Q: What does r²SCAN+rVV10//rev-vdW-DF2 give for the cleavage of HCHO* into HCO* and H* on the (0001) face of ruthenium predosed with 3.1 Me-amd per square nanometre (1.59 nm² cell, Me-amd: N,N'-dimethylacetamidinate) (remark: the same calculation in rev-vdW-DF2 missed its lab check on clean surfaces' barriers; an adsorbed state may be short-lived)?
A: The E_TS − E(separately adsorbed products) is 0.59 eV.

Q: What does RPBE//rev-vdW-DF2 give for the reaction Si2H6* → SiH3SiH2* + H* on Ir(211) precovered with 1.6 hfac per nm² (1.82 nm² cell, hfac: hexafluoroacetylacetonate) (remark: a bond is so stretched that an adsorbate may be little more than its pieces)?
A: The E_TS − E(separately adsorbed products) is 3.22 eV.